Q: What does LAK on r²SCAN geometries give for an O atom (bonded to 2 In and 1 Zn at 1.89 to 2.07 Å) in low-density a-InGaZnO4 (ρ = 4.75 g/cm³) (defect-free, quenched sample 4) (remark: such values missed their lab check; a learned potential made the glass)?
A: The ¹⁷O quadrupole coupling constant (C_Q) is 4.50 MHz.

Task: estimate the HSE06 on r²SCAN geometries result for an O atom (bonded to 3 In and 1 Zn; 2.78 Å from the defect) at interstitial H (charge -1; as a hydroxyl; nearest metals Ga at 2.5 Å, Zn at 2.7 Å, In at 2.7 Å, Zn at 3.1 Å and In at 3.2 Å) in amorphous In-Ga-Zn-O (In:Ga:Zn = 4:1:1) (remark: such values missed their lab check; a learned potential made the glass; it may ionize in a larger cell; metals trap two of the electrons, and in HSE06 such forms are almost never as stable as charge +1).
Answer: ¹⁷O quadrupole coupling constant (C_Q) 4.05 MHz